| Compound | Functional | Remark | Result |
|---|---|---|---|
| Cu(001) on YAlO3(100) (orthorhombic perovskite structure) | r2SCAN+rVV10 | this method failed a lab check: a work of adhesion's change between two substrates | interface separation energy 1.26 J/m^2; work of adhesion W_ad (at most 2γ_metal) 1.26 J/m^2; θ_c 112 ° |
| cubic Nb3Al2C(110)/cubic ScPd3(110) interface | r2SCAN+rVV10 | - | work of separation per unit area 4.25 J/m^2; shortest interatomic distance across the interface 2.41 Å; contact potential V_c -0.55 eV |
| orthorhombic Cu3Sn(001)/trigonal CaZn2As2(10-11) interface | r2SCAN+rVV10 | this method failed a lab check: work of separation | work of separation per unit area 0.72 J/m^2 |
| B-terminated ZrB2(0001) with a Ru(0001) overlayer | r2SCAN+rVV10 | - | interface separation energy 5.49 J/m^2; work of adhesion W_ad (at most 2γ_metal) 5.49 J/m^2; θ_c 46 °; equilibrium interface separation d_eq 1.81 Å |